optB88-vdW predicts that Au2CdSiTe4 in I-42m has a formation energy of -0.10 eV/atom.